SrHf2Pt2 [I4/mmm]
functional: PET-OMat-S (machine-learned potential)
formation energy: -0.86 eV/atom

MgSrS2O8 [R-3, no. 148]
functional: DFT-PBEsol
formation energy: -2.17 eV/atom